Simulation summary

We ran HISS+SOC on tetragonal Sr₂AuSb (strontium gold antimonide) (P4/mmm) and found that its density of states within about 0.2 eV of the Fermi level is 0.248 states/eV per atom and its mean Fermi velocity is 7.454 10⁵ m/s. When BaIn2TeSe3 (C2) (-2% biaxial strain in the (100) plane) is calculated with DFT-HSE06, the theoretical band gap is 2.4 eV. We ran AM05 on K2PbHfTe4 (P2/m) and found that its formation energy is -0.9 eV per atom. We ran DFT-HSE06 on MgLu3O (Pm-3m) and found that its formation energy is -1.1 eV per atom. When tetragonal Sr₂In₂O₅ (strontium indium oxide) (P4/mmm) is calculated with SCAN+rVV10, the formation energy is -2.3 eV per atom. When ZrMo5Ge2 (P-4m2) is calculated with DFT-HSE06, the density of states within about 0.2 eV of the Fermi level is 0.391 states/eV per atom. When tetragonal cadmium selenide (P4₂/mnm) (sheared by +1.2% between the [110] and [001] axes) is calculated with bond-order (force field), the energy relative to the unstrained cell is 0.202 meV/atom and the shear stress is 0.184 GPa. We ran PBEsol+DMFT on Sc2RuIn (P4/mmm) (at 1.5 GPa) and found that its theoretical band gap is 0.0 eV. We ran PET-OMat-S (machine-learned potential) on orthorhombic NiAu₂CuSn₂ intermetallic (Immm) (+0.75% uniaxial deformation along [001]) and found that its energy relative to the unstrained cell is 0.318 meV/atom and its uniaxial stress, positive in tension is 0.726 GPa. When tetragonal HfPtPd₂ intermetallic (P4/mmm) is calculated with DFT-r2SCAN, the formation energy is -1.0 eV per atom. We ran PET-OMat-S (machine-learned potential) on tetragonal EuPtSn₂Si (europium platinum tin silicide) (I4mm) and found that its lowest optical phonon at the zone centre (negative if imaginary) is 59.32 cm⁻¹. When fluorite-type nickel disilicide (uniaxial [110] strain of +3%, laterally clamped) is calculated with vdW-DF2, the lowest optical phonon at the zone centre (negative if imaginary) is 214.8 cm⁻¹.